Calculated properties

Sn2Re2Se5Te3 [P3m1] (at 4 GPa) was studied in r²SCAN+rVV10, where its cell volume per atom equals 23.2 Å³/atom.
Within r²SCAN+D3(BJ), Bi2GeO5 [Cmc21, #36] ((100) in-plane biaxial strain of +2%, no out-of-plane cell relaxation) is found to have a computed Eg of 2.91 eV. When Bi2GeO5 (orthorhombic, Cmc21) is measured, the optical gap is 3.35 eV (powder, nanostructure, from absorption edge near 370 nm, nanosheet microflowers, UV-vis diffuse reflectance).